Simulation summary

1. TaVWN<sub>3</sub> (Amm2), +1.2% uniaxial strain along [001]: DFT-r2SCAN density of electronic states g(E) within roughly 0.2 eV on either side of the Fermi level 0.426 states/eV per atom, strain energy per atom 2.552 meV per atom, tension-positive uniaxial stress 6.925 GPa
2. Mn5FeSn2 (Amm2), -1.2% biaxial strain in the (010) plane: rev-vdW-DF2 density of electronic states g(E) within roughly 0.2 eV on either side of the Fermi level 0.851 states/eV per atom, DOS spin polarization near E<sub>F</sub> 12.76 %, maximum local spin moment 1.678 Bohr magnetons
3. RuWCrN<sub>3</sub> (P3m1): DFT (LDA) density of electronic states g(E) within roughly 0.2 eV on either side of the Fermi level 0.577 states/eV per atom
4. AgInBi (Imm2): DFT-PBE density of electronic states g(E) within roughly 0.2 eV on either side of the Fermi level 0.436 states/eV per atom, mean magnitude of the group velocity on the Fermi surface 9.291 10⁵ m/s
5. FeZn3C4 (Immm), at 8 GPa: DFT-PBE density of electronic states g(E) within roughly 0.2 eV on either side of the Fermi level 0.303 states/eV per atom
6. NaAlTe2 (Amm2): r2SCAN+D3(BJ)-ATM density of electronic states g(E) within roughly 0.2 eV on either side of the Fermi level 0.393 states/eV per atom, mean magnitude of the group velocity on the Fermi surface 6.067 10⁵ m/s
7. Pt<sub>2</sub>Ge (P6<sub>3</sub>/mmc), at 20 GPa: DFT (LDA) density of electronic states g(E) within roughly 0.2 eV on either side of the Fermi level 0.603 states/eV per atom
8. SiSn (Pm-3m): DFT-PBEsol density of electronic states g(E) within roughly 0.2 eV on either side of the Fermi level 0.558 states/eV per atom, mean magnitude of the group velocity on the Fermi surface 13.59 10⁵ m/s
9. MoPtNiAl<sub>3</sub> (Amm2): DFT-r2SCAN density of electronic states g(E) within roughly 0.2 eV on either side of the Fermi level 0.521 states/eV per atom
10. L12 lanthanum tristannide (Pm-3m): DFT-PBEsol (remark: doubtful) density of electronic states g(E) within roughly 0.2 eV on either side of the Fermi level 0.589 states/eV per atom
11. MoCo<sub>2</sub>Si (Fm-3m), on the lattice of CrCo2Si: DFT-r2SCAN density of electronic states g(E) within roughly 0.2 eV on either side of the Fermi level 0.281 states/eV per atom, mean magnitude of the group velocity on the Fermi surface 3.814 10⁵ m/s, DOS spin polarization near E<sub>F</sub> 70.94 %, maximum local spin moment 1.428 Bohr magnetons
12. AlBNAs (Pmm2): TPSS density of electronic states g(E) within roughly 0.2 eV on either side of the Fermi level 0.201 states/eV per atom, mean magnitude of the group velocity on the Fermi surface 8.298 10⁵ m/s